DFT results

According to r²SCAN, the (100) surface of tetragonal Hf2NbCN2 [I4mm] (9.5 Å thin film) has a mean NN distance of 2.157 Å, a film thickness measured between the outermost atomic centers of 8.012 Å and a min. internuclear distance of 2.016 Å.
At the HSE06 level, the (100) surface of orthorhombic Ga2AlN2P [Imm2] (6.8 Å thin film) shows a mean NN distance of 1.932 Å, a film thickness measured between the outermost atomic centers of 6.198 Å and a min. internuclear distance of 1.790 Å.